DFT results

- monoclinic HfO2 in P2_1/c, monoclinic, Y–Al defect pair (Y_{Hf}–Al_{Hf}), charge -1, spin 1/2, about C1 symmetry, nucleus: Hf with 7 O at 2.03 to 2.28 Å, 3.71 Å from the atom with the most spin: HSE06 (remark: this charge is never the stable one; the isotropic part lacks core polarization) ¹⁷⁷Hf principal hyperfine coupling constant (smallest in magnitude) -2.49 MHz, hafnium-177 hyperfine interaction tensor eigenvalue with the middle absolute value -5.29 MHz, ¹⁷⁷Hf HFC principal value A_ii (greatest in magnitude) -5.69 MHz
- Sb 3-atom cluster supported on TiN(111) with a complete F layer occupying the next layer of N sites, no reaction with the surface: RPBE (remark: the same calculation in r2SCAN+rVV10 missed its lab check; an idealized termination) ΔE(upright or heaped − flat-lying) 0.00 eV
- (0001)-oriented hexagonal La2O3 with a hydroxylated surface carrying 10.0 OH sites per nm², C atom (in C6H18N3Zr; bonded to 3 H and N; one of 6 alike) of the adsorbed product of the step O-H* + Zr(NMe2)4 → O-Zr(NMe2)3* + HNMe2, surface coverage 0.83 nm⁻²: PBEsol ΔSCF on r2SCAN+rVV10 geometries (remark: not checked against measurements; one of several forms of this termination; the surface is metastable, as it has a lower form; the product may have lower forms; a little less sure, as it converged slowly) C 1s core-level shift (CLS) vs. gas-phase Zr(NMe2)4 C bonded to 3 H and N, mean of 8 alike atoms -1.97 eV
- Si(110) surface whose outermost atoms are each bonded to one terminal H, ordered monolayer of the alkene C14H28 (Si-H* + R-CH=CH2 → Si-CH2CH2R*, R = dodecyl), 4.79 molecules/nm², 2 per cell: optB88-vdW on rev-vdW-DF2 geometries (remark: this kind of calculation missed its lab check; such changes were mostly too negative) coating-induced vacuum level shift without band bending -0.72 eV
- Ru(0001)-p(2×2)-O (θ = 1/4, hcp sites), N atom (bonded to C and Mo) of intact adsorbed Mo(NtBu)2(NMe2)2, surface coverage 0.57 nm⁻²: r2SCAN on r2SCAN+rVV10 geometries Q_Bader of N (ground state) -1.06 e, N Bader charge (core-hole state, incl. hole charge) -1.08 e, extra electrons in the adsorbate's Bader volumes with the core hole relative to the ground state (overestimate of charge transfer) 0.90
- pristine GaN(10-10), C atom (bonded to H, 2 C and Pt) of intact adsorbed Pt(MeCp)Me3, surface coverage 1.01 nm⁻²: PBEsol ΔSCF on r2SCAN+rVV10 geometries (remark: not checked against measurements; partly dissociated, with a bond stretched by over 18%; at best metastable, as a reacted form is lower) core-level C 1s binding-energy shift (relative to C bonded to H, 2 C and Pt in gaseous Pt(MeCp)Me3, 1.43, 1.43 and 2.33 Å from its heavy neighbours) -0.87 eV
- dissociation of adsorbed Ta(CH3)2(NH)Cl2 to adsorbed Ta(CH3)2Cl2 and NH on N-terminated ε-TaN(10-11): rev-vdW-DF2 (remark: this method puts whole depositions too far uphill) ΔE_r (each adsorbed species calculated separately) -0.50 eV
- H2 adsorbed on Ru/Si-terminated CsCl-type RuSi(110) precovered with 15.4 F per nm², lateral cell area: 0.97 nm²: rev-vdW-DF2 (remark: this method missed its lab check on clean surfaces; the surface itself rearranges; the layer rearranges into a lower form than its reference; an adsorbed state may be short-lived; the layer has a lower arrangement that the search missed; the search may have missed a lower arrangement of the layer; may include a further rebuilding of the surface; the layer is metastable) adsorption energy E_ads (negative = bound) 0.46 eV, adsorption energy relative to that on the clean surface (positive = destabilized) 0.81 eV